Calculated properties

compound; space group; case; method; calculated Eg [eV]; measured
NaYF4 (11-20); #166; 7.7 Å film; DFT (LDA); 6.16; -
TaP4; P4/mmm; -; AM05; 0.00; -
Pb2SnSTe2; #8; -; hybrid DFT (HSE06); 0.77; -
In2SeS; #164; -; revPBE+D3(BJ); 0.64; -
ZnSiN2; #160; -; DFT-PBEsol; 0.68; -
Na3TaNb2O9; P-3m1; -; HSE06@PBE; 3.66; -
CdHgTe2; #160; -; DFT-PBEsol; 0.00; -
PbSe; -; (110)-oriented slab, about 9 Å thick; HSE06@PBE; 1.60; -
chlorargyrite (AgCl); -; -; hybrid DFT (HSE06); 2.44; band gap 3.3 eV (approximate)
AlBN2; -; free-standing 2D crystal; hybrid DFT (HSE06); 4.54; -
GeSb2Te4; #160; free-standing 2D crystal, 1 layer; hybrid DFT (HSE06); 0.60; -
Nb2As3P (010); #8; 5.0 Å film; hybrid DFT (HSE06); 0.00; -